Simulation summary

When the ALD surface step MoO$_2$F$_2$* + H* → MoO$_2$F* + HF* on Mo(110) with 10.7 nm⁻² of preadsorbed H (surface cell area 1.12 nm²) is calculated with harmonic transition-state theory on optB88-vdW//rev-vdW-DF2 (remark: the same calculation in rev-vdW-DF2 missed its lab check on clean surfaces' barriers; the barrier may be too high, as the path starts above the reactants' lowest state; only an estimate, as no saddle converged; may be too fast, as any rise to the separated fragments isn't counted), the log10 of the forward rate coefficient in s⁻¹ per surface site at 200 °C, for unit coverages of the reactants is -6.7, the log10 of the forward rate coefficient in s⁻¹ per surface site at 300 °C, for unit coverages of the reactants is -3.2 and the log10 of the forward rate coefficient in s⁻¹ per surface site at 400 °C, for unit coverages of the reactants is -0.7.
When H_i in a melt-quenched a-InGaZnO$_4$ model, dT/dt = -3 K/ps during the quench (S5 (168-atom structural model)) is calculated with HISS (remark: a learned potential made the glass; not checked against measurements), the depth of the (+1/-1) level below the conduction band edge with each charge state at its most stable site and only the hydride counted at -1 is -0.41 eV and the depth of the thermodynamic transition level ε(+1/-1) below the CBM, using the most stable site for each charge is -0.41 eV.
When an isolated pair of neutral Be and K atoms (lowest electronic state found, the interaction energy over the bare nuclei's repulsion) is calculated with scalar-relativistic r2SCAN (remark: not checked against measurements), the screening function at r = 0.07 Å is 0.627, the screening function at r = 0.1 Å is 0.532, the screening function at r = 0.125 Å is 0.470, the screening function at r = 0.15 Å is 0.419, the screening function at r = 0.2 Å is 0.342 and the screening function at r = 0.25 Å is 0.280.
When gaseous Ti(C5Me5)(NH2)3 is calculated with PBE0-D3(BJ), the electric dipole moment is 1.09 D, the HOMO level is -6.07 eV, the theoretical E$_{LUMO}$ − E$_{HOMO}$ is 5.73 eV, the ZPE is 783.4 kJ mol⁻¹, the absolute entropy at 298 K (standard state) is 592 J/(mol K) and the strongest infrared absorption peak, harmonic wavenumber is 682 1/cm.
We ran r2SCAN on Ni hopping between interstitial positions in ZrB$_2$ (space group P6/mmm) (remark: not checked against measurements; may not be converged with the cell's size) and found that its formation energy of the highest transition state for Ni migration, referenced to bulk Ni is 7.37 eV.
When dissociative electron capture by gaseous CuCl(CO) to form the CuCl⁻ anion and neutral CO is calculated with r2SCAN-D4//ωB97X-D3(BJ) (remark: not checked against measurements), the minimum energy thermochemically required for the reaction at 0 K is 0.70 eV.
When an O atom (bonded to 1 Ga and 3 Zn; 2.85 Å from the defect) at an O vacancy (charge +2; the missing O was bonded to 1 In and 3 Zn; nearest metals Zn at 2.0 Å, Zn at 2.3 Å, In at 2.4 Å, Zn at 2.6 Å and Zn at 3.3 Å) in amorphous indium gallium zinc oxide with an atomic ratio of In:Ga:Zn = 1:1:4 is calculated with HSE06 on r2SCAN geometries (remark: such values missed their lab check; a learned potential made the glass), the ¹⁷O quadrupole coupling C_Q (eQV_zz/h) is -2.50 MHz.
We ran r2SCAN on PBEsol geometries on randomly located nitrogen interstitial defects (N_i) in TiSi$_2$ (space group Fddd) (concentration of 6.2 per 100 host sites) and found that its approx. Ti share of PDOS(E$_F$) is 79 %, its approx. Si share of PDOS(E$_F$) is 18 % and its approx. N share of PDOS(E$_F$) is 3 %.
We ran optB88-vdW//rev-vdW-DF2 on the Ti(C$_6$H$_6$)(NH$_3$)* fragmentation step giving Ti(NH$_3$)* + C$_6$H$_6$* on a TiN(100) slab with an N/Ti mixed termination (remark: the same calculation in rev-vdW-DF2 missed its lab check) and found that its activation energy from the adsorbed reactant is 1.53 eV.
We ran r2SCAN on an O atom (bonded to 2 In and 1 Ga; 3.94 Å from the defect) at interstitial H (charge -1; as H on metal; nearest metals Zn at 1.7 Å, Ga at 1.7 Å, Zn at 2.8 Å, Zn at 2.9 Å and Ga at 3.1 Å) in amorphous indium gallium zinc oxide with an atomic ratio of In:Ga:Zn = 5:1:3 (remark: not checked against measurements; a learned potential made the glass; usually not the lowest form at this charge; includes a lasting rearrangement of the glass; without the cell's charged background, about 0.2 eV higher per unit of positive charge; with the core hole its sign may differ) and found that its ΔE$_B$(O 1s, initial state) with respect to the pristine-film O average is 0.07 eV and its O 1s binding energy shift without final-state effects, relative to the same atom in the absence of the defect is -0.09 eV.
We ran PBEsol on HSE06 geometries on a complex of an Al atom occupying a Si lattice site and a H interstitial in sinoite (Si$_2$N$_2$O) (charge -1, spin 1/2, about C1 symmetry, nucleus: Si with 1 O at 1.64 Å and 3 N at 1.68 to 1.74 Å, 3.1 Å from the atom with the most spin) (remark: this charge is never the stable one; the isotropic part lacks core polarization) and found that its A$_{iso}$(²⁹Si) is 1.30 MHz and its axial component b of the ²⁹Si hyperfine tensor (A∥ = a + 2b) is -0.58 MHz.
When Ru segregated to the coincidence interface between Cu(111) and Ti(0001) (areal solute density 1/0.66 nm⁻², commensurate 4:3 surface cells, θ = 30°, ε(Ti) = -0.6%, -0.6%) is calculated with r2SCAN (remark: this method missed its lab check; an idealized interface, with no sites tried inside the Ti; the conductor would break within itself first), the effect of solute on work of separation, per solute atom, Rice-Wang (positive = cohesion-enhancing, negative = embrittling), Ti-side fracture surface carrying the solute is 0.14 eV and the solute-induced change in work of separation, with the solute on the Ti side after fracture is 0.03 J/m².